Calculated properties

the (2-1-13) PbLi8O6 surface in R-3, #148 (outermost layer Li, subsurface Li, Li and 2 O) was studied in r2SCAN meta-GGA, where its displacement of surface lithium atoms away from the middle of the slab equals -0.01 Å. the (010) Pd5Fe surface in Cmmm, #65 (outermost layer 2 Pd, subsurface FePd) was studied in r2SCAN meta-GGA, where its displacement of surface palladium atoms away from the middle of the slab equals -0.03 Å.